r2SCAN ΔSCF gives a H interstitial defect (H_i) in cubic Sc2O3 (charge +1, atom: Sc with 6 O at 2.01 to 2.43 Å, 3.4 Å from the defect) (remark: such values missed their lab check, which had only other elements) a core-level Sc 2p binding-energy shift (relative to the same site in the perfect crystal) of 0.45 eV, a core-level Sc 2p binding-energy shift (relative to the mean over Sc's sites in the perfect crystal) of 0.43 eV, an initial-state part of the Sc 2p shift (relative to the same site in the perfect crystal) of 0.45 eV and a final-state (screening) part of the Sc 2p shift (relative to the same site in the perfect crystal) of 0.00 eV.